First-principles data

B2GP-PLYP-D3(BJ)//ωB97X-D3(BJ) run on gaseous La(SH), name: (sulfanyl)lanthanum (remark: not checked against measurements) finished: first adiabatic ionization energy = 5.67 eV
transition-state theory with Eckart tunneling on r2SCAN-D4//ωB97X-D3(BJ) run on gas-phase reaction MoF6 + cyclo[NHSiH2NHSiH2] → Mo(NHSiH2NHSiH2F)F5, second reactant: a molecular model of a silazane ring of two Si; surface modeled: silicon nitride (remark: not checked against measurements; a structure keeps a stray imaginary mode; overstated, as the saddle lies below the reactants) finished: log10 of the high-pressure-limit rate constant (cm³ molecule⁻¹ s⁻¹) at 100 °C = -13.6, log10 of the high-pressure-limit rate constant (cm³ molecule⁻¹ s⁻¹) at 200 °C = -14.0, log10 of the high-pressure-limit rate constant (cm³ molecule⁻¹ s⁻¹) at 300 °C = -14.2, log10 of the high-pressure-limit rate constant (cm³ molecule⁻¹ s⁻¹) at 400 °C = -14.3
transition-state theory with Eckart tunneling on ωB97M-V//ωB97X-D3(BJ) run on the gas-phase silylation WCl5 + SiH4 → W(SiH3)Cl4 + HCl (remark: not checked against measurements; strong spin-orbit coupling is left out) finished: log10 of the high-pressure-limit rate constant (cm³ molecule⁻¹ s⁻¹) at 100 °C = -29.1, log10 of the high-pressure-limit rate constant (cm³ molecule⁻¹ s⁻¹) at 200 °C = -25.6, log10 of the high-pressure-limit rate constant (cm³ molecule⁻¹ s⁻¹) at 300 °C = -23.3, log10 of the high-pressure-limit rate constant (cm³ molecule⁻¹ s⁻¹) at 400 °C = -21.7
r²SCAN run on H interstitial in amorphous In-Ga-Zn-O (In:Ga:Zn = 1:3:2), average of O sites with first-shell composition Ga1Zn2 (remark: a learned potential made the glass; not checked against measurements) finished: energy relative to the mean O site, charge state +1 = -0.26 eV
r²SCAN run on fcc Rh Σ11 (113)[1-10] symmetric tilt grain boundary containing Co solute, solute at the Rh site with the most free volume, 1 atom per 0.84 nm² (remark: this method missed its lab check) finished: E_seg relative to a substitutional site in bulk Rh (negative if bound) = 0.07 eV
B2GP-PLYP-D3(BJ)//ωB97X-D3(BJ) run on gaseous MoMeF4, name: tetrafluoro(methyl)molybdenum (remark: not checked against measurements) finished: vertical ionization potential = 9.52 eV, EA_v = 1.87 eV, adiabatic electron affinity (AEA) = 2.75 eV, vertical detachment energy (VDE) of the anion = 3.38 eV
r2SCAN-D4//ωB97X-D3(BJ) run on gas-phase dissociative electron attachment e⁻ + Mo(iPrCp)2H → Mo(iPrCp)H + iPrCp⁻ (remark: not checked against measurements; a ground state's spin is unsure) finished: thermochemical onset at 0 K = 3.18 eV
HSE06 run on cubic zinc sulfide, Cu at an interstitial site, lowest-energy state along the hop path (remark: not checked against measurements) finished: relaxation volume ΔV_rel of the +1 charge state, Fermi energy at the valence band edge = 12.2 Å^3, relaxation volume at charge +1, Fermi level at the bottom of the conduction band = 22.3 Å^3
ωB97M-V//ωB97X-D3(BJ) run on gas-phase dissociative electron attachment e⁻ + SeMeCl → SeCl + CH3⁻ (remark: not checked against measurements) finished: thermochemical onset at 0 K = 2.53 eV
r²SCAN run on B-niobium pentoxide, Ga replacing Nb finished: unpaired-electron count n_unp at a net charge of 0 = 0.0, unpaired-electron count n_unp at a net charge of -1 = 1, unpaired-electron count n_unp at a net charge of -2 = 0.0
DD-r2SCAN run on beta-silicon nitride, P replacing N, on N bonded to 3 Si at 1.73 Å on average, magnetization 0 μB per cell at charge +2 and 1 μB per cell at charge +1 (remark: one charge is never the lowest (negative U); such values missed their lab check) finished: emission linewidth at 0 K for electron capture by the +2 charge state = 0.64 eV
optB88-vdW//rev-vdW-DF2 run on the reaction Al(acac)Cl2* → Al(acac)Cl* + Cl* on Al/Rh-terminated RhAl(110), acac: acetylacetonate (remark: the same calculation in rev-vdW-DF2 missed its lab check) finished: transition-state energy relative to the adsorbed reactant = 0.43 eV, transition-state energy relative to the gas-phase reactant = -1.22 eV
r2SCAN+rVV10 with HSE06 band edges + a hydrogenic model with r2SCAN's band mass run on zincblende indium antimonide, Mg replacing In, dopant-favourable growth limit, (Δμ_Mg, Δμ_In) = (-0.82, -0.41) eV with respect to the elements (remark: an unsure finite-size correction; not checked against measurements) finished: formation energy (charge 0, Fermi level at VBM) = 0.64 eV
LDA run on parallel SnS2-on-HfS2 bilayer undergoing a sliding-induced stacking transition from AbC AbC to AbC BcA, anion positions in capital letters, lowest plane first, strained to remove the lattice mismatch (remark: not checked against measurements) finished: lattice parameter = 3.591 angstrom, change in the electrostatic potential discontinuity, top-side minus bottom-side vacuum = -40.2 mV, 2D ferroelectric polarization (half the magnitude of the out-of-plane dipole change per area on switching) = 0.178 pC/m, sliding barrier (out of AbC AbC stacking) = 26.93 meV per unit cell, sliding barrier per area (out of AbC AbC stacking) = 2.412 meV/Å², sliding barrier (out of AbC BcA stacking) = 4.93 meV per unit cell
RPBE//r2SCAN+rVV10 run on clean wurtzite ZnO(10-10) surface, ligand transfer O* + TiF4 → O-TiF3* + F*, which hands F to a top Zn atom (originally bonded to 3 O), in-plane supercell area: 1.34 nm2 (remark: not checked against measurements; the ligand ends on another atom) finished: energy change from the separated reactants to the product = -0.96 eV
rev-vdW-DF2 with HSE06 band edges run on normal spinel magnesium aluminate, Hf replacing Mg, Δμ_i = 0 for all elements, relative to the elemental phases (remark: not checked against measurements) finished: formation energy (E_F = E_g/2) = 0.28 eV, most stable charge state with the Fermi level at midgap = 2 e